{"formula": "HfSiO4", "sg": "I41/amd", "case": "N on O's site, net spin 1 μB at charge 0 and 0 μB at charge -1", "xc": "DFT (r2SCAN)", "remark": "this method missed its lab check", "(0/1-) acceptor level above the valence band [eV]": 1.81, "(0/1-) acceptor level below the conduction band [eV]": 4.19}